Crystal, Space group, System, Functional, Remark, Hole mass (harmonic mean over directions) [m_e]
CO2, P42/mnm, at 0.5 GPa, DFT (LDA), doubtful, 2.579
triclinic V2O5, "P-1, #2", -, rev-vdW-DF2, -, 2.380